Computed values

Within MVS, As1 Be4 Na4 P3 (I4mm) (at 6 GPa) is found to have a computed minimum vertical band gap of 2.274 eV.